K4CaMg3F12 in Im-3m, no. 229; a learned potential, at 300 K with vibrations, on a structure that the potential relaxed and DFT didn't; volume at 300 K with vibrations by a learned potential 13.77 Å³ per atom
Cr2Ni3B4 in Immm; a learned potential, at 300 K with vibrations, on a structure that the potential relaxed and DFT didn't; volume at 300 K with vibrations by a learned potential 8.68 Å³ per atom